Within r2SCAN+rVV10, laurionite-type SrOHI is found to have a calculated energy gap of 4.60 eV.
Sc2SnSe4 (space group Pnma) was studied in r2SCAN+rVV10, where its calculated energy gap equals 1.08 eV.
β-USrO$_4$ was studied in r2SCAN+rVV10, where its calculated energy gap equals 2.33 eV.
PbBa$_2$B$_6$O$_{12}$ (space group R-3) was studied in r2SCAN+rVV10, where its calculated energy gap equals 4.46 eV.
Within HSE06, CsAs$_4$O$_6$Br (space group P6/mmm) is found to have a calculated energy gap of 4.19 eV.
Within r2SCAN, PtGe$_2$ (space group Pnnm) is found to have a calculated energy gap of 0.00 eV. In experiments on it, the band gap is 0 eV (metallic, no gap).
SmTc₂B₂ (space group Fddd) was studied in r2SCAN (remark: 4f levels left out), where its calculated energy gap equals 0.00 eV.
Within r2SCAN, LaNa$_4$CsO$_4$ (space group P-3m1) is found to have a calculated energy gap of 1.34 eV.
Within r2SCAN, CaSiAs$_2$ (space group I-42d) is found to have a calculated energy gap of 1.25 eV.
Within optB86b-vdW, SnTlF$_3$ (space group R3c) is found to have a calculated energy gap of 3.00 eV.
Within HSE06, PbSbF$_9$ (space group C2/c) is found to have a calculated energy gap of 2.29 eV.
PbTa2O6 (space group C2/c) was studied in DD-r2SCANH with spin-orbit coupling, where its calculated energy gap equals 4.93 eV.
CdBe3Se4 (space group I-42m) was studied in GW (G0W0@r2SCAN), where its calculated energy gap equals 4.21 eV.
Within HSE06, GaNaH$_2$ (space group P3$_1$21) is found to have a calculated energy gap of 2.69 eV.
Within r2SCAN+rVV10, CaAlTeI3 (space group P21/m) is found to have a calculated energy gap of 2.38 eV.
Within HSE06, ZnMoO4 (space group P2/c) is found to have a calculated energy gap of 3.54 eV. Experiment gives it a band gap of 3.22 eV (wolframite).
Cs4Li3F7 (space group C2) was studied in DD-r2SCANH with spin-orbit coupling, where its calculated energy gap equals 10.20 eV.
TlSbO$_3$ (space group P-31c) was studied in HSE06, where its calculated energy gap equals 3.21 eV.
Within HSE06, Ga$_2$Sr$_3$O$_5$I$_2$ (space group I4/mmm) is found to have a calculated energy gap of 2.37 eV.
GaSbO$_4$ (space group P2$_1$/c) was studied in HSE06, where its calculated energy gap equals 3.16 eV.
Within r2SCAN+rVV10, Ba2LaRh3Si3 (space group Pmmn) is found to have a calculated energy gap of 0.00 eV.
Al$_2$LuLaO$_6$ (space group Pmn2$_1$) was studied in r2SCAN+rVV10, where its calculated energy gap equals 5.62 eV.
BiBaO$_2$I (space group Cmcm) was studied in HSE06, where its calculated energy gap equals 4.00 eV.
ScZn$_2$Mg$_6$LiO$_{10}$ (space group C2/m) was studied in r2SCAN, where its calculated energy gap equals 4.35 eV.
ordered Zr$_{0.5}$Ti$_{0.5}$O (space group P-6) was studied in r2SCAN, where its calculated energy gap equals 0.00 eV.
RhSbF$_8$ (space group P-1) was studied in HSE06, where its calculated energy gap equals 3.49 eV.
α-TaO$_5$P was studied in HSE06, where its calculated energy gap equals 5.55 eV.
BiPtY (space group F-43m) was studied in HSE06, where its calculated energy gap equals 0.00 eV.
Sc$_4$O$_5$S (space group P-3m1) was studied in HSE06, where its calculated energy gap equals 3.20 eV.
KNO2 (space group P21/c) was studied in r2SCAN+rVV10, where its calculated energy gap equals 2.80 eV.
cubic ZrBaO$_3$ (space group Pm-3m) was studied in HSE06, where its calculated energy gap equals 4.69 eV. When it is measured, the band gap is 5.3 eV (cubic perovskite).
Within r2SCAN, CaLi$_2$SiO$_4$ (space group I-42m) is found to have a calculated energy gap of 6.22 eV.